ZrTa2Al4 (I4/mmm, No. 139) | r2SCAN meta-GGA | crystallographic density Dx: 7.64 g cm⁻³ | decomposition energy (negative if stable): 28 meV/atom | cohesive energy: 5.56 eV per atom | DOS at EF: 0.23 per eV per atom
Ti4ZnC3 (P63/mmc) | r2SCAN meta-GGA | crystallographic density Dx: 5.08 g cm⁻³ | cohesive energy: 6.21 eV per atom | DOS at EF: 0.251 per eV per atom
PbY2Te4 (C2/m, No. 12) | r2SCAN+rVV10 | crystallographic density Dx: 6.00 g cm⁻³ | decomposition energy (negative if stable): 24 meV/atom | cohesive energy: 4.43 eV per atom
Sc3BO6 (Cmc21) | r2SCAN+rVV10 | crystallographic density Dx: 4.01 g cm⁻³ | decomposition energy (negative if stable): 47 meV/atom | cohesive energy: 7.18 eV per atom